Computed values

We ran DFT-PBEsol on SnTi (P63mc, No. 186) and found that its theoretical density is 5.927 g/cm³, its average nearest-neighbor distance ⟨d_NN⟩ is 2.699 Å, its lattice parameter a is 4.468 Å, its c is 10.80 Å and its mean bond length between the Ti site and its 4 nearest neighbours is 2.777 Å. We ran DFT-PBEsol on In4Pt4Eu3 (I-43m, No. 217) and found that its theoretical density is 10.60 g/cm³, its average nearest-neighbor distance ⟨d_NN⟩ is 2.748 Å, its lattice parameter a is 8.098 Å and its mean bond length between the Pt site and its 7 nearest neighbours is 2.740 Å. We ran DFT-PBEsol on TaCrC2 (R-3m, No. 166) (opposite spins on successive (0001) layers) and found that its theoretical density is 10.96 g/cm³ and its average nearest-neighbor distance ⟨d_NN⟩ is 2.113 Å. Experiment gives HgTe (zincblende, F-43m) a density of 8.21 g/cm³. We ran DFT-PBEsol on rock-salt mercury telluride and found that its theoretical density is 10.10 g/cm³, its average nearest-neighbor distance ⟨d_NN⟩ is 2.999 Å, its lattice parameter a is 5.998 Å and its mean bond length between the Hg site and its 6 nearest neighbours is 2.999 Å. When AgCd2InSe4 (Cm) is calculated with DFT-PBE, the theoretical density is 5.385 g/cm³, the average nearest-neighbor distance ⟨d_NN⟩ is 2.638 Å, the lattice parameter a is 14.45 Å, the b is 4.350 Å, the c is 7.590 Å and the cell angle beta (conventional cell) is 99.41 degrees. We ran DFT-PBEsol on Ta3HfSi4 (Pmmn, No. 59) and found that its theoretical density is 10.95 g/cm³, its average nearest-neighbor distance ⟨d_NN⟩ is 2.598 Å, its lattice parameter a is 3.598 Å, its b is 7.537 Å, its c is 9.324 Å and its Ta-site bond distance averaged over the first neighbor shell is 2.826 Å. Measurements on VSe (P63/mmc) find a = 3.66, c = 5.988 Å (B8_1). We ran DFT-PBE on VSe (vanadium monoselenide) (P63/mmc, No. 194) (remark: not the ground state) and found that its theoretical density is 6.077 g/cm³ and its lattice parameter a is 3.755 Å. We ran DFT-PBEsol on InAuNi (P3m1, No. 156) and found that its theoretical density is 12.91 g/cm³, its average nearest-neighbor distance ⟨d_NN⟩ is 2.652 Å, its lattice parameter a is 4.446 Å, its c is 5.567 Å and its mean bond length between the Au site and its 14 nearest neighbours is 2.946 Å.